First-principles data

crystal & space group & system & method & remark & result \\
\hline
zinc-blende GaAs & F-43m & complex formed by Li in an interstitial position and a Ga-on-As antisite ($\mathrm{Li_{i}}$–$\mathrm{Ga_{As}}$), C3v-symmetric defect, net charge -1 & r²SCAN & - & shortest Li–Ga bond length at the defect (64-site supercell, single k-point) 2.437 Å; total magnetic moment (spin contribution) 0 Bohr magnetons \\
α-quartz SiO$_2$ (10-10) slab, vicinal silanol coverage 7.6 nm⁻² & - & etch step (*O)3Si(OH) + HF(g) + HF(g) → (*O)2SiF(OH) + *OH + HF(g) (HF breaking the Si-O back bond, with a second HF as the proton's relay), cell area 1.31 nm² & RPBE//r²SCAN+rVV10 & not checked against measurements; a better way to the gas may need less & desorption energy of the gas-phase product 0.46 eV \\
wurtzite AlN:Hf with 6.25% cation-site substitution and 2.08% of cation sites vacant for charge compensation & - & film orientation (0001), biaxial strain +2%, one Al$_{44}$Hf$_3$N$_{48}$ SQS, switching path: uniform, via layered hexagonal & HSE06 on r²SCAN+rVV10 geometries & - & computed band gap (at the transition state) 3.98 eV \\
structurally distorted (100)-oriented cubic TaN with a bare surface & - & surface Ta atom (bonded to 5 N, and to N of the adsorbate; 0.6 Å below the adsorbate-free surface's top heavy atom) beside intact adsorbed NH3, surface coverage 0.65 nm⁻² & RPBE ΔSCF on r²SCAN+rVV10 geometries & its lab check passed, but had no case like this; the thin slab distorts; the surface is metastable, as it has a lower form; the slab is probably too thin, so it may be 0.4 eV off & E$_B$(Ta 4f7/2) − E$_B$(substrate Ta 4f7/2) -0.17 eV \\
ordered Hf$_{0.5}$Zr$_{0.5}$O$_2$ & Pc & complex formed by substitutional Ti on the Hf site and substitutional Sc on the Hf site (TiHf–ScHf), polar orthorhombic phase, Hf and Zr in alternate (001) planes, charge -1, atom: Sc with 7 O at 2.05 to 2.34 Å, part of the defect & PBEsol ΔSCF on r²SCAN geometries & such values missed their lab check, which had only other elements & Sc 2p core-level shift with respect to Sc_Hf in the -1 charge state 0.07 eV \\
cubic ZnSe & - & complex formed by substitutional Li on the Zn site and substitutional Cl on the Se site (LiZn–ClSe), charge 0, atom: Se with 3 Zn at 2.41 to 2.42 Å and 1 Li at 2.48 Å, 2.5 Å from the defect & HSE06 ΔSCF on r²SCAN geometries & such values missed their lab check, which had only other elements & Se 3d XPS chemical shift relative to the defect-free host -0.43 eV \\
amorphous indium-zinc oxide (1:3 In:Zn) & - & O atom (neighbours Zn at 1.91 Å (which has 4 O), Zn at 1.96 Å (4 O), In at 2.07 Å (4 O); 4.51 Å from the defect) at an O vacancy holding one H (charge 0; as H on metal; the missing O was bonded to 2 In and 2 Zn; nearest metals In at 2.0 Å, Zn at 2.1 Å, Zn at 2.3 Å, In at 2.6 Å and Zn at 2.7 Å) & LAK on r²SCAN geometries & not checked against measurements; a learned potential made the glass; it may ionize in a larger cell; this form is never the stable one in HSE06 & ¹⁷O isotropic hyperfine coupling constant -53.6 MHz; ¹⁷O hyperfine tensor eigenvalue closest to zero -42.1 MHz; intermediate-magnitude principal value of the ¹⁷O hyperfine tensor -42.7 MHz; ¹⁷O hyperfine principal value (largest in magnitude) -76.0 MHz \\
splitting of chemisorbed CH$_2$CCHC(CH$_2$)O into adsorbed CH$_2$C(O)CHCCH and a hydrogen adatom on Al-terminated NiAl(100) & - & - & harmonic transition-state theory on RPBE//rev-vdW-DF2 & - & base-10 logarithm of the forward reaction rate constant in s⁻¹ at 200 °C 6.5; base-10 logarithm of the forward reaction rate constant in s⁻¹ at 300 °C 7.6; base-10 logarithm of the forward reaction rate constant in s⁻¹ at 400 °C 8.4; log10 of the backward rate constant in site⁻¹ s⁻¹ at 300 °C and unit coverages 4.4 \\
bare rutile GeO$_2$(110) & - & ordered monolayer of the alcohol C4H10O (R-OH → RO* + H*, R = butyl, H* on a surface anion), molecular coverage 4.2 nm⁻², 3 per periodic cell & BEEF-vdW on rev-vdW-DF2 geometries & this kind of calculation missed its lab check; sensitive to the slab's thickness; such changes were mostly too negative; protons moved, so the layer isn't quite the equation's product & change in work function after coating, taken as the vacuum-level step with band bending neglected -2.18 eV \\
AlAs & F-43m & struck As lattice atom, individual trajectory, 144-atom cell, T = 0 K, struck atom bound to 4 Al atoms and given 11.9 eV of kinetic energy, directed about 3° from [-1-1-1] and 3° from the direction of a bonding partner, Al atom 2.5 Å forward along the recoil axis at a lateral offset of 0.1 Å & r²SCAN molecular dynamics & - & potential energy relative to the perfect crystal at 61.25 fs 7.46 eV; potential energy relative to the perfect crystal at 92.46 fs 8.75 eV; potential energy relative to the perfect crystal at 136.29 fs 8.72 eV; potential energy relative to the perfect crystal at 204.46 fs 8.01 eV; potential energy relative to the perfect crystal at 301.86 fs 8.85 eV; potential energy relative to the perfect crystal at 452.82 fs 7.37 eV \\
adsorbate-free Au(111) surface & - & ordered monolayer of the sulfonic acid C18H38O3S (R-SO3H → RSO3* + ½ H2, R = octadecyl), molecular coverage 3.43 nm⁻², 1 per periodic cell & optB88-vdW on rev-vdW-DF2 geometries & not checked against measurements; without the herringbone reconstruction & reaction energy per molecule relative to the uncoated surface and gas-phase molecules (negative = favorable) -2.22 eV \\
amorphous Ga-Zn oxide (Ga:Zn = 2:1) & - & O atom (bonded to 2 Ga and 1 Zn; 3.38 Å from the defect) at interstitial H (charge -1; as a hydroxyl; nearest metals Ga at 2.4 Å, Zn at 2.7 Å, Ga at 2.8 Å, Ga at 3.0 Å and Ga at 3.0 Å) & r²SCAN & such values missed their lab check; a learned potential made the glass; metals trap two of the electrons & C_Q (e²qQ/h) of ¹⁷O 6.00 MHz; EFG asymmetry parameter η 0.40 \\
hydroxyl-covered monoclinic ZrO$_2$(-111) with a bridging OH density of 4.5 × 10¹⁴ cm⁻² & - & surface Zr atom (bonded to 6 O, and to Cl of the adsorbate; 1.5 Å below the adsorbate-free surface's top heavy atom; one of 2 alike) beside intact adsorbed HfCp2Cl2, surface coverage 0.75 nm⁻² & PBEsol ΔSCF on r²SCAN+rVV10 geometries & its lab check passed, but had no case like this; partly dissociated, with a bond stretched by over 18%; its calibration, in a metal, may not carry over; at best metastable, as a reacted form is lower; a bond of the surface opens; less sure for a transition metal in a compound & BE(Zr 3d5/2) relative to E$_{vac}$ of the surface prior to adsorption (single-line experimental calibration) 185.87 eV \\
amorphous indium gallium zinc oxide with an atomic ratio of In:Ga:Zn = 1:3:2 & - & In atom (bonded to 5 O at 2.05 to 2.24 Å), quenched sample no. 8, free of defects & r²SCAN & such values missed their lab check, which had only other elements; a learned potential made the glass; the sign means little, as η is near 1 & ¹¹⁵In quadrupolar coupling constant C_Q 227 MHz; EFG asymmetry parameter η 0.96 \\
zinc-blende GaP & F-43m & $\mathrm{V_{P}}$-mediated $\mathrm{S_{P}}$ diffusion, path: the lowest for long-range travel, charge -2 & HSE06 & a rival form or path lies close; not checked against measurements & ΔV$_m$ (> 0 if the migration barrier rises under compression) -4.7 Å³; minimum ∂E$_m$/∂ε$_{biax}$ over orientations, (001) plane, tensile strain positive 11 meV/%; maximum ∂E$_m$/∂ε$_{biax}$ over orientations, (001) plane, tensile strain positive 60 meV/%; minimum strain derivative of the migration barrier over orientations, uniaxial stress along [110] (tensile strain positive) -105 meV/%; max. dE_m/dε over orientations (uniaxial stress ∥ [110], tensile ε > 0) 138 meV/% \\
Zn diffusion along the Σ5 (210)[001] symmetric tilt grain boundary in fcc Rh & - & - & RPBE & the same calculation in r2SCAN missed its lab check & energy change on segregation from the lowest-energy site in bulk Rh (negative if energetically favourable) -0.24 eV \\